First-principles data

According to r2SCAN, Nb2CoGe in P21/m has a volume of 15.6 Å³/atom.